DFT results

Cu2MoO4 (space group C2/c) (temperature: 900, bands: hse06, carriers: electrons, doping: 19) was studied in AMSET without the carriers' screening of phonons (r²SCAN's bands fitted to HSE06's, with spin-orbit coupling), where its mobility of electrons at 900 K by AMSET equals 1 cm²/(V s), its mobility of electrons at 900 K by AMSET along the second-best axis equals 1 cm²/(V s), its share of polar phonons in the pure crystal's scattering of electrons at 900 K equals 87 %, its rate at which polar phonons scatter electrons in the pure crystal at 900 K equals 310.9 per ps, its mobility with 10¹⁹ electrons per cm³ at 900 K by AMSET equals 1 cm²/(V s) and its conductivity with 10¹⁹ electrons per cm³ at 900 K by AMSET equals 1 S/cm.
Ca2YS3 (space group P-3m1) was studied in r²SCAN+rVV10, from the optical spectrum, where its plasma energy of the free electrons equals 3.46 eV.
Within B3LYP, CaAu2O4 (space group I41/a) is found to have a theoretical band gap of 3.6 eV.
Within the Boltzmann equation for a metal (r²SCAN, scaled by Ziman's formula, with PBEsol's spin-orbit correction), YThSbAs (space group R3m) (spin-orbit: if heavy) is found to have a phonon-limited resistivity at 77 K by Ziman's formula in r2SCAN, with any correction for spin-orbit coupling of 5.36 μΩ cm.
Ag2TaNbO6 (space group R3) was studied in an optimally tuned hybrid with spin-orbit coupling, where its theoretical band gap equals 4.5 eV.
Within DFT-r2SCAN, Rb3Zn4As4I (space group P4/mmm) is found to have a volume of 27 Å³ per atom.
Cu3NbO4 (space group I-42m) was studied in r²SCAN+U, where its density equals 5.71 g/cm³ and its energy above competing phases equals 135 meV/atom.
Within an optimally tuned hybrid (PBE-based, with a spin-orbit correction), CdIn2SnP4 (space group I-4) is found to have a theoretical excess of the least direct gap over the band gap, by the optimally tuned hybrid of 0.00 eV.
Y2WO6 (space group P2/c) was studied in r²SCAN+rVV10, where its density equals 6.85 g/cm³, its energy above competing phases equals -63 meV/atom and its cohesive energy equals 7.17 eV/atom. Measurements on Y2WO6 (P21/m) find a density of 6630 kg/m³.
Hf4Zr6Ir9AuGe2Sb8 (space group Cm) was studied in r²SCAN+rVV10, where its magnetic moment equals 0.0 μB per atom.
Within r²SCAN+rVV10, hafnium silicon telluride (space group P4/nmm) is found to have a shear modulus of 43 GPa and a Young's modulus of 102 GPa.
the ordered In0.8Ga0.2N (510) surface (space group Cmc21) was studied in r²SCAN+rVV10, where its surface energy equals 1.7 J/m².